1. gaseous Ga2(C6H14NO)2(tBu)4 (C6H14NO has SMILES CC(C)(C)NCC[O-]), from the crystal with space group P21/c, 2 formula units per primitive cell: rev-vdW-DF2 magnitude of the molecular dipole 1.62 D, average Ga-O bond distance 1.996 Å, average Ga-C bond distance 2.029 Å
2. amorphous indium gallium zinc oxide with an atomic ratio of In:Ga:Zn = 4:2:3, H atom (neighbours Zn at 1.63 Å (which has 3 O), In at 1.92 Å (5 O), In at 2.40 Å (5 O); nearest O at 2.30 and 2.65 Å) at interstitial H (charge -1; as H on metal; nearest metals Zn at 1.6 Å, In at 1.9 Å, In at 2.4 Å, In at 3.1 Å and In at 3.2 Å): DFT-r2SCAN (remark: such values missed their lab check, which had only other elements; a learned potential made the glass; usually not the lowest form at this charge; includes a lasting rearrangement of the glass) quadrupolar coupling C_Q(²H) 0.074 MHz, quadrupolar asymmetry parameter η<sub>Q</sub> 0.30
3. scission of a ring bond in cyclo[CCCCH(O)CHCH]*, yielding CCHCHCH(O)CC*, on Mo(321): RPBE//rev-vdW-DF2 (remark: not checked against measurements) reaction energy at infinite separation of the adsorbed species -0.49 eV
4. hydroxylated monoclinic HfO2(-111), with 2.3 terminal OH and 2.3 bridging OH per nm², Br atom (in Br2Hf; bonded to Hf) of the adsorbed product of the step O-H* + O-HfBr3* → (O)2HfBr2* + HBr (earlier: HfBr4 binds at O-H and loses Br as HBr), coverage 0.76 per nm²: r2SCAN ΔSCF on r2SCAN+rVV10 geometries (remark: its lab check passed, but had no case like this; the product may have lower forms) E<sub>B</sub>(Br 3d5/2) (adsorbate-free surface E<sub>vac</sub> = 0, calibrated to one experimental line) 73.88 eV
5. the gas-phase reaction La(Me-amd)3 + H2O → La(OH)(Me-amd)2 + HMe-amd, Me-amd: N,N'-dimethylacetamidinato: transition-state theory on PBE0-D3(BJ) (remark: not checked against measurements; the saddle lies below the separated products; the reactants first form a complex; the barrier from the reactants' complex may be much higher; at the collision or kT/h limit) decadic logarithm of the rate per molecule (s⁻¹) at T = 200 °C with 100 Pa of the co-reactant 7.0
6. gas-phase dissociative ionization e⁻ + SnMe(OH)2 → SnMe(OH)⁺ + OH + 2 e⁻: CCSD(T)//ωB97X-D3(BJ) (remark: not checked against measurements) thermochemical threshold at 0 K 10.72 eV
7. HfSiO4 in I41/amd, Al on Si's site, net spin 2 μB at charge +1 and 1 μB at charge 0: HISS (remark: the same atoms are lower as another defect) generalized coordinate change ΔQ, charge states +1/0 3.13 amu^½ Å, largest atomic displacement between the +1 and 0 charge states 0.20 Å
8. hydroxylated α-cristobalite SiO<sub>2</sub>(101) (4.9 OH/nm², single silanols), etch step (*O)2SnF2 + HF(g) + H2O(g) → (*O)SnF3···*OH + H2O(g) (HF adding across the Sn-O back bond, with H2O as the proton's relay; once the site has reacted with 1 HF; Sn in place of the reacting Si atom; the site also has a dative bond to *OH), cell area 1.63 nm²: RPBE//r2SCAN+rVV10 (remark: r2SCAN+rVV10 missed its lab check on barriers; a barrierless path may exist; a higher saddle may lie on the way; the saddle covers only a later part of the step) activation energy barrier with the start of the path taken as zero 0.59 eV, transition state energy E<sub>TS</sub> referenced to the free reactants -0.25 eV, overall energy barrier (largest increase from any state to a subsequent one, including desorption) 0.59 eV
9. the reaction CHCHCHCCH* → CHCCHCHC* + H* on Cu(111): RPBE//rev-vdW-DF2 activation energy (E<sub>a</sub>) relative to the adsorbed reactant state 1.18 eV
10. gas-phase dissociative ionization e⁻ + HfCp(NH2) → HfCp + NH2⁺ + 2 e⁻: B2GP-PLYP-D3(BJ)//ωB97X-D3(BJ) (remark: not checked against measurements; spin-contaminated) thermochemical threshold at 0 K 15.61 eV
11. the gas-phase dissociation Pd(allyl)F⁺ → Pd(allyl) + F⁺: ωB97M-V//ωB97X-D3(BJ) (remark: not checked against measurements) E<sub>diss</sub> at 0 K 12.94 eV
12. gaseous Mo(C2H4)(CO)5, name: pentacarbonyl(ethylene)molybdenum: ωB97X-D3(BJ) Mo Hirshfeld charge 0.21 e, net charge on the bound ethylene molecule from Hirshfeld population analysis 0.01 e, algebraically smallest Hirshfeld charge of an individual carbon monoxide ligand -0.08 e, max. signed Hirshfeld charge on one CO ligand -0.04 e
13. Pca2₁ ZrO<sub>2</sub> with 3.12% Pb on cation sites, compensated by vacancies on 1.56% of O sites, 0 GPa, Zr<sub>31</sub>PbO<sub>63</sub> quasirandom supercell, single configuration: HSE06 on r2SCAN+rVV10 geometries (remark: not checked against measurements) calculated bandgap energy (counting any defect levels) 4.17 eV
14. gas-phase reaction AlH3(NH3) → AlH3 + NH3: ωB97M(2)//PBE0-D3(BJ) (remark: this method missed its lab check) bond dissociation enthalpy at 298 K 112.9 kJ mol⁻¹
15. β-Si3N4 in P63/m, Pt on Si's site, charge -1, spin 1/2, about C1 symmetry, nucleus: Si with 4 N at 1.66 to 1.74 Å, 3.11 Å from the atom with the most spin: r2SCAN on HSE06 geometries N↑ − N↓ in the atom's Voronoi cell 0.004 electrons
16. single Au adatom on Si(111), with one CH3 on each top Si atom, adsorbed without reacting with the surface: r2SCAN+rVV10 (remark: this method missed its lab check; may include a change of the surface itself) adatom binding energy E<sub>b</sub>, free-atom reference (positive = bound) 0.43 eV
17. Au(111) whose terrace holds 3.4 Br atoms per nm², etch step *AuBr + *Br → AuBr2(g) (the Au is an adatom, and takes Br from the terrace), 1.16 nm² supercell: r2SCAN+rVV10 (remark: not checked against measurements) reaction barrier 0.03 eV, energy barrier of the back reaction from the adsorbed products 0.52 eV
18. 4H-SiC in P6<sub>3</sub>mc, P at an interstitial site (P<sub>i</sub>), most stable configuration on the diffusion path: DFT-PBEsol (remark: a rival form or path lies close; not checked against measurements) relaxation volume at charge +3, Fermi level at the top of the valence band 24.0 Å3, relaxation volume in charge state +3 with the Fermi level at the conduction band minimum 24.6 Å3
19. O-site N dopant in amorphous InGaZnO (In/Ga/Zn = 2/2/1), charge +1, as N bonded to an O, with O bonded to Ga at 1.81 Å, Zn at 2.21 Å, In at 2.60 Å, and N bonded to Zn at 2.01 Å, In at 2.18 Å, In at 2.30 Å: DFT-r2SCAN (remark: a learned potential made the glass) length of the O–N bond 1.565 Å, highest local vibrational mode frequency of the defect (harmonic, frozen host) 758 1/cm, net Bader charge of that oxygen atom -0.95 e, net Bader charge of that nitrogen atom -0.86 e
20. a free-standing (010) film of 6 cation layers cut from polar orthorhombic (Pca21) ZrO2, polar axis c, at -3% biaxial strain, bare: r2SCAN+rVV10 (remark: the same calculation in HSE06 missed its lab check; the k-mesh can miss a band edge) IP (bulk VBM, higher-vacuum-level side) 7.99 eV, ionisation potential from the bulk valence band maximum at the lower-vacuum-level face 7.96 eV
21. amorphous indium gallium zinc oxide with an atomic ratio of In:Ga:Zn = 1:3:2, O atom (bonded to 3 Ga; 3.12 Å from the defect) at interstitial H (charge -1; as a hydroxyl; nearest metals Ga at 2.4 Å, Zn at 2.7 Å, Ga at 2.9 Å, In at 3.1 Å and In at 3.2 Å): HSE06 on r2SCAN geometries (remark: such values missed their lab check; a learned potential made the glass; metals trap two of the electrons, and in HSE06 such forms are almost never as stable as charge +1; includes a lasting rearrangement of the glass) oxygen-17 quadrupolar coupling C_Q 6.41 MHz
22. C in Fd-3m, N at an interstitial site (N<sub>i</sub>), BTE-RTA, T = 300 K, q = -1, n<sub>def</sub> = 1e20 cm⁻³, carrier-phonon scattering not included: PBEsol (partly with r2SCAN force constants) + T-matrix and Boltzmann transport (remark: the same calculation in r2SCAN missed its lab check on dopants that give free carriers; from a small supercell, whose images affect the defect strongly) frequency below which phonons carry 50% of the heat 6.1 THz, phonon MFP Λ at κ<sub>cum</sub>/κ<sub>L</sub> = 50% 1400 nm
23. wurtzite GaN in P6<sub>3</sub>mc, F at an interstitial site (F<sub>i</sub>), charge +1, C1 symmetry, local vibrational mode: the 2nd highest of 2, in a phonon gap: PBEsol at r2SCAN's lattice (remark: its lab check passed, but had no case like this) wave number within the harmonic approximation 410 1/cm
24. V<sub>2</sub>B<sub>3</sub> in Cmcm: rev-vdW-DF2 (remark: not checked against measurements) ΔH<sub>f</sub>(298 K), harmonic approximation -0.810 eV/atom
25. ZB Al<sub>0.83</sub>Sc<sub>0.17</sub>N containing 8.33% gallium (cation basis), 0 GPa, Al<sub>36</sub>Sc<sub>8</sub>Ga<sub>4</sub>N<sub>48</sub> quasirandom supercell, single configuration: DFT-PBEsol (remark: not checked against measurements) energy difference from the wurtzite phase, E − E<sub>wurtzite</sub> 63.8 meV per formula unit
26. low-density a-InGaZnO<sub>4</sub> (ρ = 4.75 g/cm³), In atom (bonded to 5 O at 2.04 to 2.23 Å) (the lower in coupling of 2 such), pristine structure from quench run 8: DFT-r2SCAN (remark: such values missed their lab check, which had only other elements; a learned potential made the glass) C_Q (e²qQ/h) of ¹¹⁵In -305 MHz, quadrupolar asymmetry parameter η<sub>Q</sub> 0.62
27. V_O defect in amorphous In-Ga oxide, In/Ga = 1/1, sample #1, 180 atoms: DFT-r2SCAN (remark: a learned potential made the glass; not checked against measurements) long-range E<sub>m</sub> from the lowest-energy site in the +2 charge state 1.38 eV
28. gas-phase reaction Ru(chd)(CO)2 + Si(OH)2(OSiH3)2 → RuH(OSi(OH)(OSiH3)2)(chd)(CO)2, second reactant: a molecular model of a geminal silanol; surface modeled: silica; chd: 1,3-cyclohexadiene: ωB97X-D3(BJ) (ωB97X-V for some structures) (remark: the new group bends back onto the metal, which a surface may not allow) entropy of reaction at 298 K and 1 bar -214.3 J/(mol K), reaction zero-point energy change ΔE<sub>ZPE</sub> -0.1 kJ mol⁻¹
29. the reaction cyclo[CH(O)CHCHCHCH]* → CHCHCHCHCHO* on Ru(0001): harmonic transition-state theory on RPBE//rev-vdW-DF2 log₁₀ of the forward rate constant k<sub>f</sub> (s⁻¹) at 200 °C 5.3, log₁₀ of the forward rate constant k<sub>f</sub> (s⁻¹) at 300 °C 6.7, log₁₀ of the forward rate constant k<sub>f</sub> (s⁻¹) at 400 °C 7.7, log10 of the reverse rate constant in s⁻¹ at 300 °C 2.0
30. amorphous oxide of Ga and Zn in the atomic ratio 1:2, O atom (bonded to 1 Ga and 2 Zn; 2.65 Å from the defect) at interstitial H (charge -1; as H on metal; nearest metals Zn at 1.7 Å, Zn at 1.7 Å, Zn at 2.6 Å, Ga at 2.6 Å and Zn at 3.4 Å): DFT-r2SCAN (remark: such values missed their lab check; a learned potential made the glass; usually not the lowest form at this charge) oxygen-17 quadrupolar coupling C_Q 5.15 MHz, quadrupolar asymmetry parameter η<sub>Q</sub> 0.26
31. solid Mo(C4H6)3 (C4H6 has SMILES C=CC=C), molecular crystal in P63/m with Z = 2 in the primitive cell, ordered approximant of a disordered structure: rev-vdW-DF2 mass density 1.656 g cm⁻³, lattice constant a 7.237 Å, lattice constant c 11.415 Å, lowest optical phonon frequency at q = 0 37 1/cm
32. a Si dangling bond (backed by two C and one N) near the interface of nitrided SiO2 on 4H-SiC(11-20), 0.6 Å into the 4H-SiC from interface 1, total charge 0, reaction: Si• + H2 → Si-H + H: LC-ωPBE (remark: one path at one site in one model; the same calculation in HSE06 missed its lab check) activation energy of the forward reaction 0.53 eV, activation energy for the reverse reaction, E<sub>a</sub>,r 0.09 eV, energy of the final state relative to the initial state 0.44 eV